Simulation summary

formula  space group  functional  volume [Å³ per atom]
Mo₂SSe₅W  Cm  r2SCAN+rVV10  20.3